First-principles data

Crystal	Case	Theory	Remark	Dissociation energy at 0 K [eV]
the gas-phase dissociation CrO2(OH)(OtBu)⁺ → CrO(OH)(OtBu) + O⁺	-	ωB97M-V//ωB97X-D3(BJ)	not checked against measurements; the double hybrid and the other functionals disagree; the ion is at best metastable	8.00
gas-phase dissociation Zr(NMe2)3(O2CH)⁺ → Zr(NMe2)2(O2CH) + NMe2⁺ (rearranged)	-	ωB97M-V//ωB97X-D3(BJ)	not checked against measurements	2.66
Co(OAc)₃⁺ → Co(OAc)₂ + OAc⁺ (rearranged), gas phase	-	ωB97M-V//ωB97X-D3(BJ)	not checked against measurements; far from the other functionals	0.51
gas-phase dissociation Cr(CO)4(PMe3)⁺ → Cr(CO)4⁺ + PMe3	-	ωB97M-V//ωB97X-D3(BJ)	not checked against measurements; far from the other functionals; the double hybrid and the other functionals disagree; a ground state's spin is unsure	1.60
breakup of free GeCl₂(CO)⁻ (a cluster of weakly interacting fragments) into the GeCl₂⁻ anion and neutral CO	-	ωB97M-V//ωB97X-D3(BJ)	not checked against measurements	0.11
gas-phase dissociation ScCp2Br⁻ → ScCpBr + Cp⁻	-	ωB97M-V//ωB97X-D3(BJ)	not checked against measurements	3.11
gas-phase dissociation W(CO)4(py)⁺ → W(CO)4⁺ + pyridine	py: pyridine	ωB97M-V//ωB97X-D3(BJ)	not checked against measurements; far from the other functionals	2.81
gas-phase dissociation BMe2(dmp)⁺ → BMe2⁺ + dmp	dmp: 3-dimethylaminopropyl	ωB97M-V//ωB97X-D3(BJ)	not checked against measurements	3.03
the gas-phase dissociation Cr(CO)5(CNMe)⁻ (in loosely held pieces) → Cr(CO)5⁻ + CNMe	CNMe: methyl isocyanide	ωB97M-V//ωB97X-D3(BJ)	not checked against measurements	0.35
gas-phase dissociation SbH(NEtMe)2⁺ → SbH(NEtMe)⁺ + NEtMe	-	ωB97M-V//ωB97X-D3(BJ)	not checked against measurements	1.68
gas-phase dissociation MoCl2(NCMe)2⁻ (rearranged) → MoCl(NCMe)2 + Cl⁻	NCMe: acetonitrile	ωB97M-V//ωB97X-D3(BJ)	not checked against measurements; the ion may have a lower form	1.31
gas-phase dissociation Mo(PMe3)2⁻ → Mo(PMe3)⁻ (as loosely held pieces) + PMe3	-	ωB97M-V//ωB97X-D3(BJ)	not checked against measurements; a ground state's spin is unsure; more diffuse functions might bind the anion more; the ion is at best metastable	0.27
gas-phase dissociation Ti(CH2tBu)Cl3⁻ → Ti(CH2tBu)Cl2⁻ (rearranged) + Cl	-	ωB97M-V//ωB97X-D3(BJ)	not checked against measurements	4.87
the gas-phase dissociation Nb(O)H(OiPr)2⁺ (rearranged) → NbH(OiPr)2⁺ + O	-	ωB97M-V//ωB97X-D3(BJ)	not checked against measurements	6.86
gas-phase dissociation CoCl2(thf)⁺ → CoCl(thf)⁺ + Cl	thf: tetrahydrofuran	ωB97M-V//ωB97X-D3(BJ)	not checked against measurements	1.78
gas-phase dissociation NbCl5(SMe2)⁻ → NbCl4(SMe2)⁻ + Cl	-	ωB97M-V//ωB97X-D3(BJ)	not checked against measurements; far from the other functionals	3.40